Relaxed structures from a DFT study of S on As's site next to a vacancy of Ga in InGaAs2 (P-4m2); In and Ga in alternate (001) planes (the real alloy is mostly random)

They can include metastable forms, forms that only their symmetry keeps from distorting, and reference structures, such as a clean host or a free molecule. Many lattices were held, and may come from another functional. Learned potentials proposed many of the starting structures, and made any amorphous part.

A supercell with the defect (31 As, 15 Ga, 16 In and 1 S atoms, charge -2), relaxed in r2SCAN:
63
Lattice="8.306 -8.306 0 8.306 8.306 0 0 0 11.8449" pbc="T T T"
In 4.153 -4.113 0.016
In 8.307 4.195 0.016
In 8.29 -8.137 0.086
In 8.29 -4.241 0.081
In 4.168 0.169 0.087
In 4.17 4.066 0.08
As 8.308 -2.069 1.595
As 12.458 -2.069 1.595
As 4.139 -2.018 1.61
As 8.322 2.089 1.585
As 12.442 2.088 1.586
As 8.32 6.289 1.611
As 8.465 -6.187 1.791
As 3.994 2.12 1.791
Ga 6.28 -6.214 2.85
Ga 6.178 2.092 2.849
Ga 10.383 -2.171 3.025
Ga 6.228 -2.094 2.963
Ga 10.382 2.041 2.951
Ga 6.231 6.212 2.964
Ga 10.384 6.178 3.011
As 10.382 -4.377 4.093
As 6.238 -4.172 4.319
As 6.204 0.015 4.291
As 10.383 -0.028 4.313
As 14.562 0.015 4.292
As 6.221 4.134 4.319
As 10.383 4.095 4.34
S 2.078 -0.229 4.419
In 8.434 -4.107 5.798
In 12.33 -4.107 5.797
In 4.174 -4.142 5.92
In 0.016 -0.005 5.914
In 4.139 -0.005 5.914
In 8.289 0.001 5.908
In 12.477 0.002 5.909
In 8.285 4.165 5.92
As 8.339 -6.184 7.47
As 4.15 -2.071 7.531
As 8.306 -2.094 7.499
As 12.46 -2.094 7.498
As 4.119 2.123 7.469
As 8.299 2.079 7.515
As 12.463 2.08 7.517
As 8.311 6.235 7.531
Ga 6.252 -6.238 8.866
Ga 10.382 -6.225 8.899
Ga 6.243 -2.082 8.885
Ga 10.383 -2.104 8.88
Ga 14.522 -2.082 8.884
Ga 2.078 -2.04 8.919
Ga 6.206 2.068 8.865
Ga 10.381 2.068 8.888
As 6.203 -0.005 10.244
As 10.381 -0.017 10.242
As 14.561 -0.006 10.244
As 10.382 4.16 10.246
As 6.243 -4.157 10.252
As 10.383 -4.158 10.288
As 2.076 0.024 10.3
As 6.217 4.149 10.252
In 8.292 0.004 11.838
In 12.471 0.004 11.838

A supercell with the defect (31 As, 15 Ga, 16 In and 1 S atoms, charge -2), relaxed in HSE06:
63
Lattice="8.306 -8.306 0 8.306 8.306 0 0 0 11.8449" pbc="T T T"
In 4.151 -4.113 0.018
In 8.308 4.195 0.016
In 8.293 -8.133 0.088
In 8.291 -4.239 0.079
In 4.169 0.17 0.087
In 4.167 4.065 0.081
As 8.308 -2.068 1.591
As 12.456 -2.068 1.592
As 4.138 -2.017 1.607
As 8.322 2.09 1.582
As 12.443 2.088 1.583
As 8.321 6.291 1.606
As 8.471 -6.182 1.79
As 3.988 2.122 1.79
Ga 6.281 -6.212 2.849
Ga 6.179 2.094 2.848
Ga 10.382 -2.171 3.027
Ga 6.228 -2.093 2.962
Ga 10.382 2.043 2.954
Ga 6.23 6.213 2.961
Ga 10.382 6.185 3.014
As 10.383 -4.382 4.092
As 6.238 -4.17 4.323
As 6.203 0.016 4.294
As 10.381 -0.027 4.319
As 14.56 0.015 4.294
As 6.221 4.136 4.323
As 10.383 4.1 4.345
S 2.074 -0.229 4.43
In 8.436 -4.109 5.796
In 12.33 -4.108 5.797
In 4.175 -4.144 5.919
In 0.011 -0.011 5.915
In 4.139 -0.009 5.913
In 8.286 -0.002 5.908
In 12.476 -0.001 5.908
In 8.285 4.161 5.918
As 8.337 -6.187 7.464
As 4.15 -2.073 7.528
As 8.306 -2.095 7.496
As 12.46 -2.094 7.495
As 4.122 2.12 7.465
As 8.299 2.078 7.512
As 12.465 2.078 7.512
As 8.311 6.231 7.528
Ga 6.252 -6.237 8.866
Ga 10.382 -6.227 8.894
Ga 6.243 -2.083 8.886
Ga 10.383 -2.103 8.88
Ga 14.524 -2.083 8.886
Ga 2.078 -2.043 8.919
Ga 6.207 2.069 8.867
Ga 10.382 2.067 8.885
As 6.205 -0.003 10.249
As 10.384 -0.016 10.245
As 14.563 -0.004 10.249
As 6.241 -4.157 10.258
As 10.383 -4.159 10.289
As 2.077 0.023 10.301
As 6.216 4.149 10.259
As 10.383 4.158 10.25
In 8.296 0.005 11.838
In 12.473 0.003 11.838

A supercell with the defect (31 As, 15 Ga, 16 In and 1 S atoms, charge -2), relaxed in PBEsol:
63
Lattice="8.306 -8.306 0 8.306 8.306 0 0 0 11.8449" pbc="T T T"
In 4.149 -4.104 0.023
In 8.31 4.202 0.023
In 8.296 -8.107 0.097
In 8.292 -4.239 0.08
In 4.164 0.2 0.098
In 4.168 4.067 0.079
As 8.306 -2.065 1.59
As 12.459 -2.065 1.59
As 4.137 -1.998 1.609
As 8.316 2.09 1.587
As 12.449 2.091 1.588
As 8.322 6.308 1.61
As 8.504 -6.159 1.826
As 3.955 2.148 1.826
Ga 6.291 -6.211 2.851
Ga 6.168 2.095 2.851
Ga 10.382 -2.192 3.011
Ga 6.227 -2.097 2.961
Ga 10.382 2.031 2.953
Ga 6.232 6.209 2.961
Ga 10.383 6.185 3.019
As 10.382 -4.433 4.036
As 6.241 -4.172 4.323
As 6.201 0.015 4.288
As 10.383 -0.048 4.309
As 14.563 0.015 4.288
As 6.218 4.134 4.323
As 10.382 4.092 4.34
S 2.077 -0.215 4.416
In 8.45 -4.111 5.783
In 12.314 -4.111 5.782
In 4.172 -4.143 5.919
In 0.016 -0.01 5.916
In 4.136 -0.011 5.917
In 8.287 -0.002 5.905
In 12.477 -0.002 5.905
In 8.285 4.164 5.92
As 8.34 -6.179 7.465
As 4.149 -2.075 7.535
As 8.308 -2.101 7.492
As 12.457 -2.102 7.492
As 4.119 2.127 7.464
As 8.3 2.077 7.513
As 12.466 2.077 7.513
As 8.31 6.232 7.535
Ga 6.254 -6.242 8.863
Ga 6.245 -2.088 8.887
Ga 10.383 -2.107 8.877
Ga 14.52 -2.088 8.887
Ga 2.076 -2.042 8.925
Ga 2.077 2.077 8.894
Ga 6.206 2.064 8.863
Ga 10.383 2.064 8.884
As 6.195 -0.005 10.249
As 10.383 -0.02 10.24
As 14.569 -0.005 10.25
As 10.383 4.156 10.248
As 6.242 -4.163 10.258
As 10.382 -4.161 10.288
As 2.077 0.029 10.306
As 6.218 4.142 10.258
In 8.292 0.009 11.833
In 12.473 0.01 11.835

A supercell with the defect (31 As, 15 Ga, 16 In and 1 S atoms, charge -2), relaxed in RPBE:
63
Lattice="8.306 -8.306 0 8.306 8.306 0 0 0 11.8449" pbc="T T T"
In 4.149 -4.1 0.026
In 8.308 4.207 0.023
In 8.297 -8.091 0.1
In 8.298 -4.255 0.093
In 4.162 0.214 0.101
In 4.16 4.051 0.095
As 8.308 -2.067 1.589
As 12.457 -2.067 1.589
As 4.139 -1.991 1.606
As 8.308 2.092 1.59
As 12.458 2.091 1.591
As 8.32 6.316 1.605
As 8.552 -6.167 1.857
As 3.908 2.138 1.858
Ga 6.313 -6.209 2.848
Ga 6.148 2.096 2.848
Ga 10.383 -2.217 3.014
Ga 6.228 -2.098 2.961
Ga 10.383 2.025 2.953
Ga 6.232 6.209 2.961
Ga 10.382 6.199 3.011
As 10.383 -4.484 4.013
As 6.244 -4.173 4.324
As 10.383 -0.063 4.306
As 6.203 0.017 4.286
As 14.563 0.017 4.286
As 6.215 4.133 4.324
As 10.382 4.098 4.333
S 2.075 -0.169 4.386
In 8.465 -4.109 5.774
In 12.3 -4.109 5.774
In 4.172 -4.138 5.919
In 0.021 0 5.909
In 4.131 0.001 5.907
In 8.288 0.001 5.905
In 12.478 0.002 5.905
In 8.287 4.168 5.919
As 8.339 -6.173 7.464
As 4.148 -2.068 7.532
As 8.309 -2.103 7.491
As 12.456 -2.102 7.491
As 4.12 2.132 7.463
As 8.3 2.08 7.514
As 12.463 2.081 7.515
As 8.312 6.237 7.533
Ga 6.254 -6.241 8.861
Ga 6.245 -2.093 8.889
Ga 10.383 -2.108 8.879
Ga 2.077 -2.043 8.925
Ga 2.077 2.074 8.894
Ga 6.205 2.064 8.861
Ga 10.382 2.066 8.886
Ga 6.214 6.213 8.888
As 6.193 -0.005 10.249
As 10.382 -0.019 10.239
As 14.573 -0.005 10.249
As 10.383 4.155 10.248
As 6.246 -4.169 10.264
As 10.383 -4.163 10.289
As 2.077 0.026 10.305
As 6.211 4.136 10.263
In 8.291 0.011 11.834
In 12.474 0.011 11.833
